Simulation summary

Formula & Space group & Functional & Mean atomic volume [Å³ per atom] \\
\hline
Pd$_2$ZnBi & P4/mmm & r2SCAN & 17.6 \\
NaBeF$_3$ & C2/c & r2SCAN & 11.1 \\